Computed values

RbKPb$_2$S$_3$ (rubidium potassium lead sulfide) (Cm, #8)
functional: PET-MAD-S 1.6+D3(BJ) (machine-learned potential)
remark: doubtful: the cell and its end members may not have kept one structure
mixing energy relative to K$_2$Pb$_2$S$_3$ and Rb$_2$Pb$_2$S$_3$ in the C2/m structure: -0.120 meV/atom